First-principles data

crystal	case	functional	remark	segregation energy from the ninth atomic layer to the second atomic layer (negative if favourable) [eV]
biaxially strained H-covered Si(001)-(2×1), ε = −1.5%	neutral N atom on Si's site, A = 2.29 nm² per surface cell	rev-vdW-DF2//r2SCAN+rVV10	r2SCAN+rVV10 missed its lab check; includes a rearrangement of the surface; the dopant has lost some of that site's bonds	-0.69